Calculated properties

Al/Al(111), single adatom at a B-type step with alternating Al and Ni edge atoms by PBEsol (remark: the same calculation in r2SCAN+rVV10 missed its lab check on barriers; a lower route may have been missed; the adatom is metastable, as it's lower once it enters or rearranges the surface; probably depends on the cell's size; the clean slab's structure differs between functionals; the added element's arrangement is assumed) -> interlayer hopping barrier E_a, upper step edge → lower terrace 0.045 eV, descent saddle-point energy for the exchange mechanism, relative to the upper-edge adsorption site 0.030 eV